Simulation summary

When the (112̄0) surface of GaAl₂B₂As₅ (R3m) (5.6 Å thin film) is calculated with r2SCAN, the work function is 5.22 eV.
When the (101) surface of Tl₂SeI₄ (I4/mmm) (5.9 Å thin film) is calculated with r2SCAN+SOC (remark: doubtful: it includes the strain energy of another functional's geometry), the surface energy is 0.06 J/m².